| compound | space group | case | functional | remark | result |
|---|---|---|---|---|---|
| W_Mo + H adatom pair in a suspended 2H-MoS2 monolayer | - | - | DFT-HSE06 | not checked against measurements | formation energy when neutral (from bcc W, H2 gas and bcc Mo) 1.76 eV |
| otherwise adsorbate-free GaAs(110) surface | - | reaction H* + H* → H2(g) (recombinative desorption) at two bonded surface atoms (Ga-H and As-H), surface cell area 1.35 nm² | HSE06-D3(BJ)//r2SCAN+rVV10 | not checked against measurements | reaction energy to the separated products 0.22 eV; reaction energy with products still adsorbed 0.11 eV; ΔE_des of the gaseous product 0.11 eV |
| solid Ru | P63/mmc | etch reaction Ru(s) + Hhfac(g) → Ru(hfac)(g) + 0.5 H2(g) | rev-vdW-DF2//r2SCAN+rVV10 | only r2SCAN+rVV10 has a lab check's verdict; another spin state is close in energy | overall reaction energy per atom removed 4.91 eV |
| beta-silicon nitride | - | O(N) center, +1 charged defects on the threefold-axis N site (2c), 1×10^20 per cm³, phonon scattering by free carriers not included | HSE06 (partly with r2SCAN force constants) + T-matrix and Boltzmann transport | the same calculation in r2SCAN missed its lab check on dopants that give free carriers; the defect's scattering is probably a little low; this method makes the pure crystal's conductivity far too high | phonon thermal conductivity normal to the c-axis at room temperature 130 W m-1 K-1; c-axis lattice thermal conductivity κ_L at room temperature 299 W m-1 K-1 |
| gaseous CH3CH2CC | - | - | ωB97M-V//ωB97X-D3(BJ) | not checked against measurements | IE_ad (rearranged cation structure) 7.51 eV |
| SiF2 adsorbed at the (011) face of PtSi with Si termination (axis convention b < a < c) | - | - | optB88-vdW//rev-vdW-DF2 | the same calculation in rev-vdW-DF2 missed its lab check | E_ad (negative = bound) -1.90 eV; formation energy w.r.t. HF(g) + SiH4(g) + H2(g) -3.09 eV |
| single Ca atom on freestanding h-BN monolayer with a 21.8° tilt grain boundary of pentagon-heptagon (5-7) pairs containing B-B bonds | - | as adsorbed, incident from above | r2SCAN+rVV10 | this method missed its lab check | Δz from the sheet mid-plane (positive upward) 2.53 angstrom |
| monoclinic hafnium oxide | P21/c | Co(i) center, charge +1, spin 1, about Ci symmetry, nucleus: O with 4 Hf at 2.17 to 2.27 Å, 2.61 Å from the atom with the most spin, mean of 2 alike | DFT-HSE06 | - | ¹⁷O A_iso -6.74 MHz; anisotropic ¹⁷O hyperfine coupling constant b (A∥ = a + 2b) -1.78 MHz; e²qQ/h for ¹⁷O 1.14 MHz; EFG asymmetry parameter η 0.88; atomic spin population (Voronoi partitioning) 0.016 electrons; N_s↑ − N_s↓ in the atom's PAW sphere 0.002 electrons |
| scandium trialuminide (Al3Sc) | Pm-3m | Mn(Al) center | PBEsol on r2SCAN geometries | not checked against measurements | Mn impurity formation energy, referenced to bulk Mn and bulk Al 0.69 eV |
| an isolated pair of neutral Ar and Se atoms | - | lowest electronic state found, relative to the separate atoms | scalar-relativistic ωB97M-V | not checked against measurements | pair potential V(r) at r = 3 Å 0.098 eV; pair potential V(r) at r = 3.25 Å 0.019 eV |
| single Rh adatom at an In-substituted B-type step of Rh(111), with every second edge atom replaced by In | - | - | transition-state theory on PBEsol | the same calculation in r2SCAN+rVV10 missed its lab check on barriers; the adatom is metastable, as it's lower once it enters or rearranges the surface; the added element's arrangement is assumed | per-path rate constant for adatom hopping on the terrace at 25 °C 8.4e+08 s⁻¹; per-path rate constant for adatom hopping on the terrace at 100 °C 4.1e+09 s⁻¹; per-path rate constant for adatom hopping on the terrace at 250 °C 2.5e+10 s⁻¹; per-path rate constant for adatom hopping on the terrace at 400 °C 6.6e+10 s⁻¹ |
| cubic SrTiO3 | Pm-3m | interstitial Ni | r2SCAN with HSE06 band edges | a lower state may be missing; a further charge may be stable | most positive stable charge state 4 e; minimum stable charge state 0.00 e |